DFT results

[r2SCAN+rVV10] NH3/monolayer WSe2, freestanding, coverage 0.66 per nm², intact: smallest interatomic distance between non-bonded adsorbate N and surface Se atoms = 3.42 Å, largest change in nitrogen-hydrogen bond length on adsorption = 0.001 Å